Simulation summary

Within PBE0-D3(BJ)/SMD//B3LYP-D4, the reaction of the F⁻ anion with Si(OSiH₃)₂(OH)–OH (model compound for SiO₂) that cleaves the Si–O linkage in water (3 further explicit waters, etchant at 1 mol/L, associative path) (remark: this method missed its lab check) is found to have a Gibbs energy barrier at 25 °C (largest rise from the reactants or any minimum reached first) of 88.0 kJ/mol and a log10 of the Eyring rate per bond in s⁻¹ (25 °C, 1 mol/L of etchant) of -2.6.
Tricarbonyl(trimethylenemethane)ruthenium adsorbed on a full inhibitor layer of 1,3-dimethylimidazol-2-ylidene (bound by IMe + H* → C5H9N2*; 0.7 per nm²) on amorphous SiO2 with 4.1 OH per nm² (1.45 nm² cell) was studied in rev-vdW-DF2//r2SCAN+rVV10 (remark: not checked against measurements; one patch of a glass that a learned potential made; the slab has a lower form), where its molecular adsorption energy (negative if bound) equals -0.64 eV.
Within r2SCAN+rVV10, V-doped monoclinic Hf₀.₅Zr₀.₅O₂ (P21/c) with 12.5% of cation sites doped and charge-compensating cation vacancies on 3.12% of cation sites (stress-free, one quasi-random Zr14Hf13V4O64 cell) is found to have a monoclinic angle of 98.0 degrees and a volume per cation site of 34.40 Å³.
the (332) symmetric tilt boundary with tilt axis [11̄0] in C11b WSi₂ was studied in LAK + Landauer transport (remark: the same calculation in r2SCAN missed its lab check on pure metals' clean boundaries; sensitive to the cell, as the crystal has few channels), where its specific resistance equals 33.0 fΩ m², its mean electron reflection probability equals 81.4 % and its Landauer conductance per area equals 0.02466 ×10¹⁵ S/m².
Within r2SCAN+rVV10, an O atom (in C12H27HfO3; bonded to C and Hf; accepting an H bond from O; O-C 1.41 Å, O-Hf 2.01 Å) of the adsorbed product of the step O-H* + Hf(OtBu)4 → O-Hf(OtBu)3* + tBuOH on hydroxylated (0001) surface of α-Al₂O₃ with a bridging OH density of 15.3 nm⁻² (coverage 0.73 per nm²) (remark: the product may have lower forms) is found to have a hydrogen-bond length from H to its acceptor (accepted from O) of 2.19 Å and a height above the adsorbate-free surface's top heavy atom of 2.4 Å.
The reaction GeH3* + H* → GeH2* + H2(g) (elimination from an adsorbed fragment; the group's H leaves with the other site's H) at the two atoms of one dimer (Ge-GeH3 and Ge-H) on otherwise H-covered Ge(001)-2×1 (2.56 nm² cell) was studied in r2SCAN+rVV10 (remark: not checked against measurements), where its reaction energy (to the separated products, at the best site found) equals 1.09 eV.
Hf₀.₅Zr₀.₅O₂:Gd,Ga (antipolar Pbca, Gd = 3.12% of cations, Ga = 3.12% of cations, compensating V_O = 1.56% of O sites) (stress-free, one quasi-random Hf15Zr15GdGaO63 cell) was studied in LDA (remark: not checked against measurements), where its energy relative to the polar Pca21 phase equals -13.8 meV per formula unit.
Within r2SCAN+rVV10 with HSE06 band edges, the Na_Ge defect in alpha-GeTe (R3m, no. 160) (remark: this method missed its lab check) is found to have a highest stable charge of 0.00 e and a lowest stable charge of -1 e.
Within LAK on r2SCAN+rVV10 geometries, Nb-substituted 2H-WS₂ (P63/mmc, 3.12% of W replaced, N_Nb = 5.7×10²⁰ cm⁻³) (bulk layered crystal, periodic array of neutral dopants, at the undoped r2SCAN+rVV10 lattice, no spin-orbit coupling) (remark: the same calculation in HSE06 missed its lab check) is found to have a calculated change in the band gap on doping (between the host-like band edges) of -0.039 eV.
the aqueous cleavage of the Si-Si bond of Si(SiH3)2(OH)-SiH3 (a cluster model of silicon) by HF (1 further explicit water, etchant at 1 mol/L, associative path) was studied in LC-ωPBE-D3(BJ)/SMD//B3LYP-D4 (remark: this method missed its lab check), where its Gibbs energy of the reactant complex relative to the separated reactants (25 °C) equals 18.8 kJ/mol, its Gibbs energy of the first transition state relative to the separated reactants (Si-F forms and H transfer, 25 °C) equals 98.7 kJ/mol, its Gibbs energy of the first intermediate relative to the separated reactants (adduct, 25 °C) equals 69.3 kJ/mol, its Gibbs energy of the second intermediate relative to the separated reactants (with the bond broken and a new group on the center, 25 °C) equals 151.6 kJ/mol, its Gibbs energy of the third transition state relative to the separated reactants (H transfer, 25 °C) equals 157.4 kJ/mol and its Gibbs energy of the product complex relative to the separated reactants (25 °C) equals -74.9 kJ/mol.
Within ωB97X-D3(BJ), gaseous FeF (name: iron monofluoride) (remark: a ground state's spin is unsure) is found to have a zero-point energy of 0.041 eV and a harmonic wavenumber of 654 cm-1.
The S_O defect in InGaZnO₄ (P2/m, no. 10) (Ga and Zn ordered in rows, charge +3, spin 1/2, on the O site with 3 In and 1 Zn at a mean 2.12 Å, about C1 symmetry) was studied in PBEsol on HSE06 geometries (remark: this charge is never the stable one), where its net spin on all the Ga atoms equals 0.00 electrons, its net spin on all the In atoms equals 0.02 electrons, its net spin on all the O atoms equals 0.48 electrons, its net spin on all the S atoms equals 0.44 electrons and its net spin on all the Zn atoms equals 0.05 electrons.
The Cᵢ-Sc_Si associate in 4H-SiC (4H polytype, charge -2, Cs symmetry) was studied in HSE06 at r2SCAN's lattice, where its bond length C-C (at the defect) equals 1.383 Å.
Fᵢ diffusion in PtAl₂ (Fm3̄m, no. 225) (under 1 bar of F2, as if the solution stayed dilute and no compound formed) was studied in r2SCAN+rVV10 + harmonic transition-state theory on rescaled r2SCAN geometries and vibrations (remark: not checked against measurements; a lower, broken-up form of the interstitial isn't counted; one hop wasn't confirmed by a DFT saddle, so a barrier may be higher; in at least one functional the barrier is too small to resolve; beyond the dilute limit, so only a formal value), where its log10 of the permeability in atoms/(m s) (100 °C) equals 39.7, its log10 of the permeability in atoms/(m s) (400 °C) equals 30.1 and its log10 of the permeability in atoms/(m s) (800 °C) equals 25.8.
Within r2SCAN+rVV10, a freestanding (001)-oriented antipolar Pbca HfO₂ thin film with a thickness of 6 cation layers (indexed on a 10.0 × 5.2 × 5.0 Å cell, with 2 HF taken up on each face per 52 Å² cell) (remark: the same calculation in HSE06 missed its lab check; sensitive to the arrangement of H; the k-mesh can miss a band edge) is found to have an ionisation energy (from the bulk band edge, mean of both faces) of 8.36 eV.
the transition state of the gas-phase reaction Hf(CH3)2Cp2 + cyclo[CH2SiH2CH2SiH2] → Hf(CH2SiH2CH2SiH2CH3)(CH3)Cp2 (singlet path; second reactant: a molecular model of a carbosilane ring of two Si; surface modeled: a low-k organosilicate) was studied in ωB97X-D3(BJ) (remark: another of the model's groups binds in the highest saddle, which may lie too low), where its Hf-C distance (breaking bond) equals 2.60 Å, its Hf-C Mayer bond order (breaking bond) equals 0.54, its Si-C distance (breaking bond) equals 2.04 Å, its Si-C Mayer bond order (breaking bond) equals 0.71, its Hf-C distance (forming bond) equals 2.53 Å and its Hf-C Mayer bond order (forming bond) equals 0.47.